Task: estimate the rev-vdW-DF2 result for a single P-for-Ti substitution 5.1 Å under the mixed Si–Ti termination of Ti5Si3(0001) (P moves off-site on relaxation).
Answer: height h of P above the top atoms of the bare surface -4.04 Å, shift of P from its lattice site 1.84 Å, P–Ti nearest-neighbour distance 2.38 Å, net Bader charge of P -1.29 e and max. host atom displacement 0.30 Å

Task: estimate the rev-vdW-DF2 result for a single P-for-Sc substitution 0.2 Å under the mixed Al–Sc termination of Al3Sc(111) (P moves off-site on relaxation).
Answer: height h of P above the top atoms of the bare surface -0.30 Å, shift of P from its lattice site 1.04 Å, P–Al nearest-neighbour distance 2.36 Å, net Bader charge of P -1.93 e and max. host atom displacement 0.34 Å

Q: What does rev-vdW-DF2 give for one P-for-Sc substitution 2.6 Å deep in ScSi(010) with Sc termination (axes c < a < b, P relaxes off the site)?
A: The height h of P above the top atoms of the bare surface is -3.51 Å, the shift of P from its lattice site is 0.88 Å, the P–Si nearest-neighbour distance is 2.18 Å, the net Bader charge of P is -1.21 e and the max. host atom displacement is 0.30 Å.

Q: What does rev-vdW-DF2 give for substitutional P at a top-layer Si site of the Si-terminated C54-TiSi2(111) surface (axis convention a < b < c) (remark: the clean surface is partly reconstructed)?
A: The height h of P above the top atoms of the bare surface is -0.09 Å, the shift of P from its lattice site is 0.16 Å, the P–Si nearest-neighbour distance is 2.32 Å, the P–Ti nearest-neighbour distance is 2.46 Å, the net Bader charge of P is -1.05 e and the max. host atom displacement is 0.07 Å.

Task: estimate the rev-vdW-DF2 result for P_Si in NbSi2(10-12) (Si-terminated, top-plane site).
Answer: height h of P above the top atoms of the bare surface -0.06 Å, shift of P from its lattice site 0.07 Å, P–Si nearest-neighbour distance 2.46 Å, P–Nb nearest-neighbour distance 2.59 Å, net Bader charge of P -0.91 e and max. host atom displacement 0.06 Å